compound	space group	case	method	density of states within about 0.4 eV of the Fermi energy [states/eV per atom]	spin polarisation in the vicinity of the Fermi level [%]	net μ_spin per cell [μB]	maximum local spin moment [μB]
Co2NiAl3	P3m1	neutral Al vacancy (next to 6 Al, 3 Co and 3 Ni), 54-atom cell	BEEF-vdW	0.699	-41.34	24.06	1.606